r²SCAN gives vacancy-mediated migration of Y in NiSi (No. 62) (on Ni's site, paired with a vacancy of Ni, axes b < a < c) (remark: not checked against measurements; the host rearranges differently round the pair and the lone vacancy) a vacancy–solute binding energy, positive for attraction of 1.78 eV. optB86b-vdW on r2SCAN geometries predicts that vacancy-mediated migration of Si in TaN (No. 187) (on N's site, paired with a vacancy of N) (remark: not checked against measurements; may not be converged with the cell's size) has a vacancy–solute binding energy, positive for attraction of 0.50 eV. PBEsol on r2SCAN geometries gives vacancy-mediated migration of Ag in TaC (No. 225) (on C's site, paired with a vacancy of C) (remark: not checked against measurements) a vacancy–solute binding energy, positive for attraction of 0.11 eV. optB86b-vdW on r2SCAN geometries gives Ru migration by the vacancy mechanism in HfN (Fm-3m) (on Hf's site, paired with a vacancy of Hf) (remark: not checked against measurements) a vacancy–solute binding energy, positive for attraction of -0.01 eV. PBEsol on r2SCAN geometries predicts that vacancy-mediated migration of Cu in MoC (No. 187) (on Mo's site, paired with a vacancy of Mo) (remark: not checked against measurements) has a vacancy–solute binding energy, positive for attraction of 0.49 eV. PBEsol on r2SCAN geometries predicts that vacancy-mediated migration of Sn in MoSi$_2$ (No. 139) (on Si's site, paired with a vacancy of Si) (remark: not checked against measurements; may not be converged with the cell's size) has a vacancy–solute binding energy, positive for attraction of 0.52 eV. PBEsol on r2SCAN geometries predicts that vacancy-mediated migration of Si in AlRu (No. 221) (on Al's site, paired with a vacancy of Al) (remark: not checked against measurements; a structure wasn't relaxed in its final electronic state; the vacancy wasn't relaxed in its final electronic state) has a vacancy–solute binding energy, positive for attraction of 0.01 eV. PBEsol on r2SCAN geometries gives diffusion of Ta-site W via Ta vacancies in Ta$_4$N$_3$ (No. 139) (an ordered alloy) (remark: not checked against measurements) a vacancy–solute binding energy, positive for attraction of 0.09 eV.